Computed values

monoclinic ZrO2, Mg_Zr-H_i, charge -1, atom: O with 1 H at 0.99 Å, 2 Zr at 2.16 to 2.26 Å, 1 Mg at 2.24 Å and 1 O at 2.62 Å, 1.0 Å from the defect by r2SCAN ΔSCF (remark: such values missed their lab check) => O 1s binding energy shift with respect to the corresponding site in the pristine bulk 1.34 eV, O 1s core-level shift with respect to the site-averaged pristine bulk value 1.12 eV, initial-state contribution to the O 1s core-level shift relative to the same site in the perfect crystal 0.57 eV, final-state contribution to the O 1s core-level shift relative to the same site in the perfect crystal 0.77 eV
zinc-blende GaAs (F-43m), Cu on Ga's site next to interstitial H, in its lowest form at each charge by r2SCAN => relaxation volume ΔV_rel of the 0 charge state 5.1 Å³, minimum dE_f/dε over defect orientations for biaxial tensile strain in the (001) plane, charge state 0 -56 meV/%, upper bound over defect orientations of the formation energy change per unit tensile biaxial strain in the (001) plane, defect charge 0 -12 meV/%, strain sensitivity of the defect formation energy under [110] uniaxial tensile stress, signed minimum over orientations (q = 0) -38 meV/%, maximum ∂E_form/∂ε over orientations, uniaxial tension along [110] with lateral relaxation, charge state 0 18 meV/%
surface reaction SiCl2(CH3)2_ads → SiCl(CH3)2_ads + Cl_ads on single-crystal W(110) by RPBE//rev-vdW-DF2 => transition-state energy referenced to the vapor-phase reactant 1.00 eV
the aqueous reaction HF + Sn(OH)3(OSi(OH)3) → SiF(OH)3 + Sn(OH)4, undissociated molecules at 1 mol/L in pure water, no explicit solvent by PBE0-D3(BJ)/SMD//B3LYP-D4 (remark: checked against only a few measurements; the continuum hydrates HF too weakly) => free-energy change ΔG from reactants to products at 25 °C -38.7 kJ mol⁻¹
missing O atom near the interface of amorphous La2O3 with amorphous HfO2, z = 3.5 Å into a-La2O3 (z = 0 at interface 2), bonding neighbors: 4 La by HSE06 (remark: one site in one model) => net spin magnetic moment in charge state +2 0.00 μB, d(La–La), shortest across the vacancy in the +2 charge state 3.99 Å
Si-doped m-Hf0.5Zr0.5O2 (space group P21/c), 3.12 cat.% Si, with uncompensated O vacancies at 1.56% of O sites, stress-free, Zr16Hf15SiO63 SQS supercell, one configuration by PBEsol (remark: not checked against measurements) => shortest axis of the pseudocubic unit cell 5.090 Å, middle pseudocubic lattice parameter 5.173 Å, longest pseudocubic axis 5.285 Å
O vacancy capturing one H in amorphous In-Zn-O (In:Zn = 5:1), averaged over 6 sites, each with 3 In neighbours by HSE06 (remark: a learned potential made the glass; not checked against measurements; leaves out levels buried in the valence band; some of its traps are shallow in r2SCAN, and may ionise in a larger cell) => ε_def − E_CBM (occupied Kohn-Sham level), q = -1 -0.55 eV
formation of [Bi(C2H8N2)(H2O)5]³⁺ from [Bi(H2O)8]³⁺ and C2H8N2 in aqueous solution with release of 3 H2O, ligand, in any protonation state: ethylenediamine by DLPNO-CCSD(T)/CBS//B3LYP-D4 plus ωB97M-V/SMD solvation with no outer waters (remark: the same calculation in ωB97M-V/SMD missed its lab check; the method's mean absolute error on like measurements is 9.5 log units) => log K for binding at 25 °C 15.9
zinc blende AlP, C_P, charge state -1, free-carrier scattering neglected by r2SCAN + T-matrix and Boltzmann transport (remark: this method missed its lab check on dopants that give free carriers; the defect's scattering is probably a little low) => lattice heat conductivity for 1 × 10¹⁷ defects per cubic centimetre at room temperature 106 W/m-K, lattice thermal conductivity κ_L (300 K, 1e18 defects/cm³) 105 W/m-K, phonon thermal conductivity at room temperature and a defect density of 1 × 10¹⁹ cm⁻³ 98.8 W/m-K, κ_ph (T = 300 K, N_def = 1 × 10²⁰ cm⁻³) 71.5 W/m-K, lattice part of the thermal conductivity at room temperature with 1 × 10²¹ defects per cm³ 34.7 W/m-K
orthorhombic PtSi (Pnma, #62), Si lattice sites left vacant at random, concentration 24% on the silicon sublattice, 12.0 per 100 sites overall, frozen ions, orientationally averaged by PBEsol + Kubo-Greenwood (remark: not checked against measurements; the perfect host distorts too; part may come from the host's own distortion; a cell changed shape, which a film might not allow) => ρ_0 159 uOhm cm, residual resistivity per unit defect concentration 13 μΩ cm per % of sites
cyclo-C(CH2CH3)CH2CHCHCHCH adsorbed on Mo(111) by rev-vdW-DF2 (remark: this method missed its lab check) => formation energy (reference species: CH4(g), H2(g)) 5.41 eV
YF3(010), reaction YH2* + F* + SiH4(g) → YH3* + SiH3F(g) at a top Y atom (originally bonded to 8 F), 1.66 nm² slab cell by r2SCAN+rVV10 (remark: not checked against measurements) => reaction energy for uptake of the ligand 1.31 eV